First-principles data

formula; symmetry; method; remark; bulk modulus [GPa]
Ba2AuN; R-3m; PBEsol; -; 42
Ti3Co2Cu3; P-62m; PBEsol; -; 163
La3Al2Ga2; Immm; PET-MAD-S 1.6 (machine-learned potential); -; 49
tetragonal YAgS₂; #113; r2SCAN; -; 71
WMo4Si3; I4/mcm; PET-OMat-S (machine-learned potential); -; 236
CsLu2Br7; Cmmm; PET-OMat-S (machine-learned potential); -; 27
half-Heusler TiNiGe; F-43m; r2SCAN; -; 160
tetragonal Ti₄NiCu; #123; r2SCAN; -; 142
tetragonal Sr₂Pt₄NiGe₃; #115; PBEsol; -; 120
hexagonal TiCu₂; #191; PET-OMat-S (machine-learned potential); -; 136
monoclinic Rh₄Co; #12; r2SCAN; doubtful; 257
orthorhombic InGaNAs; #26; PET-OMAD-S (machine-learned potential); -; 93
rhombohedral MgPdO₃; #148; r2SCAN; -; 175
CoCu3; C2/m; PBEsol; -; 182
Fe4Co3Ni9; P-4m2; EAM (force field); -; 160
tetragonal Ti₅CuNi₂; #139; HSE06; -; 141
monoclinic La₄IrRh₃Au₂; #8; r2SCAN; -; 78
orthorhombic Cu₂SiS₃; #44; PET-OMat-S (machine-learned potential); -; 79
Cu2ZnGeTe2Se2; Fmm2; PET-MAD-S 1.6 (machine-learned potential); -; 57
Fe3Pt2Pd2Ni3; P4mm; EAM (force field); doubtful: it relaxed to a cell whose proportions differ from the given one's by over 8%; 178
trigonal Pt₅Cu₇; #156; PBEsol; -; 217
Cd2SnBr6; C2/m; PET-MAD-S 1.6+D3(BJ) (machine-learned potential); -; 18
monoclinic YScIn₂N₄; #12; PBEsol; -; 182
tetragonal CsKNa₂Mg₄Bi₄; #107; PBEsol; -; 17